At the B3LYP-D4/C-PCM level, the second transition state in the aqueous cleavage of the Si-Cl bond of SiCl2(OH)-Cl by OH⁻ (3 further explicit waters, etchant at 1 mol/L, associative path; at this point: Si-Cl breaks and 3 H transfers) shows a Si–Cl distance to the leaving group of 2.691 Å and an imag. freq. (abs. value) of 140 cm^-1. According to ωB97X-D3(BJ), the gas-phase reaction SiCl(CH3)3 + SiF(OH)(OSiH3)2 → Si(CH3)3(OSiF(OSiH3)2) + HCl (second reactant: a molecular model of a silanol beside a fluoride; surface modeled: silica) has a length of the reacting Si–Cl bond in the first reactant of 2.08 Å, a MBO of the reacting Si–Cl bond in reactant 1 of 1.09, a Hirshfeld charge of Si in the first reactant of 0.39 e, a r(H-O) for the reacting bond of reactant 2 of 0.96 Å and a MBO(H–O) for the reacting bond in the second reactant of 0.93. According to ωB97X-D3(BJ), the protolytic elimination of HCl from SiH$_2$Cl$_2$ + CH$_3$CH(CH$_3$)OH to form SiH$_2$ClOCH(CH$_3$)$_2$ in the gas phase has a length of the reacting Si–Cl bond in the first reactant of 2.04 Å, a MBO of the reacting Si–Cl bond in reactant 1 of 1.18, a Hirshfeld charge of Si in the first reactant of 0.35 e, a r(H-O) for the reacting bond of reactant 2 of 0.96 Å and a MBO(H–O) for the reacting bond in the second reactant of 0.98. At the ωB97X-D3(BJ) level, the formation of BCl$_2$ and SiCl$_4$ from BCl$_3$ and SiCl$_3$ via gas-phase abstraction shows an interatomic distance R(Si-Cl) of the newly created bond in the second product of 2.02 Å, a Si–Cl Mayer bond order in the second product (new bond) of 1.25 and a q(Si) (Hirshfeld, second product) of 0.34 e. According to ωB97X-D3(BJ), gaseous SiCl2(OSiMe3)⁺ (singlet, cation of: dichloro(trimethylsiloxo)silicon) has a distance between the central Si atom and a coordinating Cl atom of 1.956 Å, a distance between the central Si atom and a coordinating O atom of 1.534 Å, a Cl-Si-Cl angle (at the central atom) of 117 degrees, a smallest Cl-Si-O angle (at the central atom) of 120 degrees and a largest Cl-Si-O angle (at the central atom) of 122 degrees. According to ωB97X-D3(BJ), the gas-phase ligand-exchange TS for WCl$_5$ + Si$_2$H$_6$ → WHCl$_4$ + SiH$_3$SiH$_2$Cl (doublet pathway) has a Si···Cl separation in the nascent bond of 2.36 Å and a Mayer bond index for the forming Si-Cl bond of 0.61. At the ωB97X-D3(BJ) level, the reactant complex of the gas-phase reaction SiCl(CH3)3 + HOSiH2OSiH2OH → Si(CH3)3(OSiH2OSiH2OH) + HCl (singlet; second reactant: a molecular model of a pair of neighbouring silanols; surface modeled: silica) shows a r_Si–Cl (bond cleaved in the reaction) of 2.12 Å, a Mayer bond order of the Si–Cl bond broken in the reaction of 0.92, a r_H–O (bond cleaved in the reaction) of 0.97 Å, a Mayer bond order of the H–O bond broken in the reaction of 0.91, a distance between the Si and O atoms that become bonded in the reaction of 3.71 Å and a Mayer bond order of the Si–O bond formed in the reaction of 0.03. At the ωB97X-D3(BJ) level, the reactant complex of the gas-phase ligand exchange MoCl4 + Si2H6 → MoHCl3 + SiH3SiH2Cl (triplet) shows a distance between the Si and Cl atoms that become bonded in the reaction of 3.27 Å and a Mayer bond order of the Si–Cl bond formed in the reaction of 0.03. According to ωB97X-D3(BJ), gaseous SiCl(NH2)2⁻ (singlet, anion of: diamidochlorosilicon) has a Si–Cl distance of 2.374 Å, a distance between the central Si atom and a coordinating N atom of 1.786 Å, an angle subtended at Si by Cl and N of 97 deg and a bond angle ∠(N–Si–N) of 97 deg. At the ωB97X-D3(BJ) level, the first-order saddle point on the gas-phase potential energy surface for MoCl$_5$ + SiH(NH$_2$)$_3$ → MoHCl$_4$ + SiCl(NH$_2$)$_3$ (doublet path; second reactant: a molecular model of a hydride on nitride; surface modeled: silicon nitride) shows a Si···Cl separation in the nascent bond of 2.55 Å and a Mayer bond index for the forming Si-Cl bond of 0.40. At the ωB97X-D3(BJ) level, the reactant complex (RC) for HfCl$_4$ + Si(OH)(OSiH$_3$)$_3$ → Hf(OH)Cl$_3$ + SiCl(OSiH$_3$)$_3$ in the gas phase (singlet; second reactant: a molecular model of a lone silanol; surface modeled: silica) shows a distance between the Si and Cl atoms that become bonded in the reaction of 3.48 Å and a Mayer bond order of the Si–Cl bond formed in the reaction of 0.04. At the ωB97X-D3(BJ) level, the protolytic elimination of HCl from SiHCl$_3$ + HI to form SiHCl$_2$I in the gas phase shows a length of the reacting Si–Cl bond in the first reactant of 2.03 Å, a MBO of the reacting Si–Cl bond in reactant 1 of 1.22, a Hirshfeld charge of Si in the first reactant of 0.35 e, a r(H-I) for the reacting bond of reactant 2 of 1.61 Å and a MBO(H–I) for the reacting bond in the second reactant of 0.99. At the ωB97X-D3(BJ) level, the first-order saddle point on the gas-phase potential energy surface for SiCl(CH$_3$)$_3$ + Si(CH$_3$)(OSiH$_3$)$_3$ → Si(CH$_3$)$_4$ + SiCl(OSiH$_3$)$_3$ (singlet path, step 1 of 2; second reactant: a molecular model of a methyl; surface modeled: a low-k organosilicate) (remark: another of the model's groups binds in the highest saddle, which may lie too low) shows a r_Si–Cl (bond cleaved in the reaction) of 2.75 Å, a Mayer bond order of the Si–Cl bond broken in the reaction of 0.35, a r_Si–C (bond cleaved in the reaction) of 1.88 Å, a Mayer bond order of the Si–C bond broken in the reaction of 1.00, a distance between the Si and C atoms that become bonded in the reaction of 2.36 Å and a Mayer bond order of the Si–C bond formed in the reaction of 0.43. At the B3LYP-D4/C-PCM level, the first transition state in the aqueous cleavage of the Si-Cl bond of Si(OSiH3)(OH)2-Cl (a cluster model of SiO2 with leftover Cl) by HF2⁻ (3 further explicit waters, etchant at 1 mol/L, associative path; at this point: Si-F forms) shows a Si–Cl distance to the leaving group of 2.173 Å, an imag. freq. (abs. value) of 178 cm^-1, an interatomic distance r(Si-F) for the developing bond of 2.186 Å and a bond angle between the attacking and departing groups of 175 deg. According to ωB97X-D3(BJ), gaseous SiCl3(NSi2H6) (name: trichloro(disilylamino)silane) has a distance between the central Si atom and a coordinating Cl atom of 2.032 Å, a distance between the central Si atom and a coordinating N atom of 1.686 Å, a smallest Cl-Si-Cl angle (at the central atom) of 107 degrees, a largest Cl-Si-Cl angle (at the central atom) of 109 degrees, a smallest Cl-Si-N angle (at the central atom) of 109 degrees and a largest Cl-Si-N angle (at the central atom) of 112 degrees. According to ωB97X-D3(BJ), the reactant complex of the gas-phase ligand exchange MoO2Cl2 + SiH3N(CH3)2 → MoO2(N(CH3)2)Cl + SiH3Cl (singlet state) has a distance between the Si and Cl atoms that become bonded in the reaction of 3.10 Å and a Mayer bond order of the Si–Cl bond formed in the reaction of 0.07. At the ωB97X-D3(BJ) level, gas-phase SiH$_2$Cl$_2$ activation by Ru(C$_6$H$_6$) through oxidative addition to yield Ru(SiH$_2$Cl)(C$_6$H$_6$)Cl shows a r(Si-Cl) for the reacting bond of reactant 2 of 2.04 Å, a MBO(Si–Cl) for the reacting bond in the second reactant of 1.18 and a Hirshfeld charge on Si in the second reactant of 0.35 e. According to ωB97X-D3(BJ), the product complex of the gas-phase ligand exchange SiHCl3 + AlH(CH3)2 → SiH2Cl2 + Al(CH3)2Cl (singlet) has a r_Si–Cl (bond cleaved in the reaction) of 3.20 Å, a Mayer bond order of the Si–Cl bond broken in the reaction of 0.10, a r_Al–H (bond cleaved in the reaction) of 3.44 Å, a Mayer bond order of the Al–H bond broken in the reaction of 0.00, a distance between the Si and H atoms that become bonded in the reaction of 1.47 Å and a Mayer bond order of the Si–H bond formed in the reaction of 0.95. According to ωB97X-D3(BJ), the homogeneous gas reaction SiCl$_4$ + SiF$_2$ → SiCl$_3$SiClF$_2$ (bond insertion) has a length of the reacting Si–Cl bond in the first reactant of 2.02 Å, a MBO of the reacting Si–Cl bond in reactant 1 of 1.25 and a Hirshfeld charge of Si in the first reactant of 0.34 e. According to ωB97X-D3(BJ), gaseous SiClBr2I⁺ (doublet, cation of: dibromochloroiodosilane) has a Si–Cl distance of 1.977 Å, a distance from the Si centre to the nearest ligand Br atom of 2.128 Å, a maximum centre-to-ligand Si–Br distance of 2.204 Å, a Si–I distance of 2.471 Å, a bond angle ∠(Br–Si–Br) of 115 deg and a narrowest Br–Si–Cl angle of 114 deg. At the B3LYP-D4/C-PCM level, the second intermediate in the aqueous cleavage of the Si-Cl bond of SiCl3-Cl by water (3 further explicit waters, in pure water, associative path; at this point: adduct) shows a Si–Cl distance to the leaving group of 2.477 Å, an interatomic distance between Si and O in the new bond of 1.654 Å and a bond angle between the newly attached and departing groups of 84 deg. At the ωB97X-D3(BJ) level, the first-order saddle point on the gas-phase potential energy surface for SiCl$_3$(CH$_2$CH$_2$CH$_3$) + cyclo[OSiH$_2$OSiH$_2$] → SiCl$_2$(CH$_2$CH$_2$CH$_3$)(OSiH$_2$OSiH$_2$Cl) (singlet path; second reactant: a molecular model of a siloxane ring of two Si; surface modeled: silica) shows a r_Si–Cl (breaking bond) of 2.10 Å, a Mayer bond order for the Si-Cl bond being cleaved of 1.04, a r_Si–O (breaking bond) of 1.70 Å, a Mayer bond order for the Si-O bond being cleaved of 0.88, a Si···O separation in the nascent bond of 2.08 Å and a Mayer bond index for the forming Si-O bond of 0.46. According to ωB97X-D3(BJ), the gas-phase insertion TS for SiCl$_4$ + SiCl$_2$ → Si$_2$Cl$_6$ (on the S = 0 spin surface) has a r_Si–Cl (breaking bond) of 2.16 Å, a Mayer bond order for the Si-Cl bond being cleaved of 0.88, a forming Si–Si bond length of 2.53 Å, a Mayer bond-order index for the developing Si-Si bond of 0.59, a Si···Cl separation in the nascent bond of 2.49 Å and a Mayer bond index for the forming Si-Cl bond of 0.47. At the ωB97X-D3(BJ) level, the first-order saddle point on the gas-phase potential energy surface for SiCl$_3$(CH$_2$CH$_2$CH$_3$) + Si(NH$_2$)(OSiH$_3$)$_3$ → SiCl$_2$(NH$_2$)(CH$_2$CH$_2$CH$_3$) + SiCl(OSiH$_3$)$_3$ (singlet path, step 1 of 2; second reactant: a molecular model of an amino group on oxide; surface modeled: silicon oxynitride) shows a r_Si–Cl (bond cleaved in the reaction) of 3.00 Å, a Mayer bond order of the Si–Cl bond broken in the reaction of 0.20, a r_Si–N (bond cleaved in the reaction) of 1.84 Å, a Mayer bond order of the Si–N bond broken in the reaction of 0.87, a distance between the Si and N atoms that become bonded in the reaction of 1.83 Å and a Mayer bond order of the Si–N bond formed in the reaction of 0.94.